Calculated properties

- bond scission N$_{2}$H$_{4}$* → NH$_{2}$NH* + H* on Mo(110) bearing 1.1 coadsorbed toluene per nm², lateral cell area: 1.75 nm²: harmonic transition-state theory on r²SCAN+rVV10//rev-vdW-DF2 (remark: the same calculation in rev-vdW-DF2 missed its lab check on clean surfaces' barriers) base-10 logarithm of the forward reaction rate constant in s⁻¹ at 200 °C 9.1, base-10 logarithm of the forward reaction rate constant in s⁻¹ at 300 °C 9.8, base-10 logarithm of the forward reaction rate constant in s⁻¹ at 400 °C 10.2, 300 °C reverse rate constant per site at unit coverages, log10(k/s⁻¹) -3.5
- elementary step CHCHCCO* + * → CHCHC* + CO* on Rh(100): harmonic transition-state theory on rev-vdW-DF2 (remark: this method missed its lab check on barriers) base-10 logarithm of the forward reaction rate constant in s⁻¹ at 200 °C 7.6, base-10 logarithm of the forward reaction rate constant in s⁻¹ at 300 °C 8.6, base-10 logarithm of the forward reaction rate constant in s⁻¹ at 400 °C 9.3, 300 °C reverse rate constant per site at unit coverages, log10(k/s⁻¹) 3.1
- reaction Ru(cymene)* → Ru* + cymene* on Ru(10-15), cymene: p-cymene: harmonic transition-state theory on rev-vdW-DF2 (remark: this method missed its lab check on barriers; an adsorbate's ring lies on the surface, and has nearly left its metal; DFT didn't follow the whole path; an earlier saddle may be higher) base-10 logarithm of the forward reaction rate constant in s⁻¹ at 200 °C 0.2, base-10 logarithm of the forward reaction rate constant in s⁻¹ at 300 °C 2.6, base-10 logarithm of the forward reaction rate constant in s⁻¹ at 400 °C 4.3
- *IrCl(CO)$_{3}$ → *IrCl(CO)$_{2}$ + *CO on Ir(111) (CO precoverage 5.8 nm⁻²), lateral cell area: 1.03 nm²: harmonic transition-state theory on optB88-vdW//rev-vdW-DF2 (remark: the same calculation in rev-vdW-DF2 missed its lab check on clean surfaces' barriers; the layer rearranges into a higher form than its reference, and a lower one may exist; may be too fast, as any rise to the separated fragments isn't counted) base-10 logarithm of the forward reaction rate constant in s⁻¹ at 200 °C 9.8, base-10 logarithm of the forward reaction rate constant in s⁻¹ at 300 °C 10.3, base-10 logarithm of the forward reaction rate constant in s⁻¹ at 400 °C 10.6, decadic logarithm of the reactive sticking coefficient at 300 °C in the absence of blocking by the layer 0.0